First-principles data

formula & space group & system & functional & remark & E$_f$ [eV] \\
\hline
Ga$_2$Al$_2$AsSb$_3$ & No. 6 & neutral vacant Ga site (site 2 of 4), 32-atom cell, chemical potentials of the pure elements & DFT (r2SCAN) & doubtful & 2.52 \\
VWGeSi$_3$ & No. 38 & neutral Ge-on-Si antisite defect (next to 3 Ge, 2 Si, 2 V and 3 W), 36-atom cell, chemical potentials of the pure elements & PET-OMat-S (machine-learned potential) & - & 0.63 \\
InAl$_3$As$_2$Sb$_2$ & No. 35 & neutral vacant In site, 32-atom cell, chemical potentials of the pure elements & DFT (LDA) & doubtful: it includes the strain energy of another functional's geometry & 2.81 \\
gallium orthotantalate & No. 30 & neutral O self-interstitial, 24-atom cell, chemical potentials of the pure elements & r²SCAN+D3(BJ)-ATM & - & 1.81 \\
WTi$_2$SnS$_8$ & No. 12 & neutral Sn-on-Ti antisite defect, 36-atom cell, chemical potentials of the pure elements & rev-vdW-DF2 & doubtful: it includes the strain energy of another functional's geometry & 3.42 \\
Ta$_2$Mo$_2$S$_7$Te & No. 156 & neutral Ta-on-Mo antisite defect (site 2 of 2), 36-atom cell, chemical potentials of the pure elements & rev-vdW-DF2 & - & -0.56 \\
ZrV$_4$W & No. 216 & neutral vacant vanadium site, 24-atom cell, chemical potentials of the pure elements & DFT-PBEsol & - & 2.57 \\
ZnIn3AsSe4 & P1 & neutral Se vacancy (site 4 of 4), 36-atom cell, from the pure elements & MACE-MPA-0+D3(BJ) (machine-learned potential) & - & 2.22 \\
Mo$_6$CoPt & No. 123 & neutral vacant Co site, 32-atom cell, chemical potentials of the pure elements & DFT-PBEsol & - & 2.76 \\
ordered Cd$_{0.6}$Hg$_{0.4}$Te & No. 8 & neutral vacant Te site (next to 3 Cd and 1 Hg), 30-atom cell, chemical potentials of the pure elements & DFT (LDA) & doubtful: it includes the strain energy of another functional's geometry & 2.31 \\
Hf$_3$Ti$_2$Ge$_3$ & No. 193 & neutral vacant Ti site, 32-atom cell, chemical potentials of the pure elements & DFT (LDA) & doubtful: it includes the strain energy of another functional's geometry & 2.92 \\
La$_6$RhSn$_2$ & No. 157 & neutral Rh self-interstitial, 27-atom cell, chemical potentials of the pure elements & PET-OMat-S (machine-learned potential) & doubtful: it relaxed to a cell whose proportions differ from the given one's by over 8% & -1.18 \\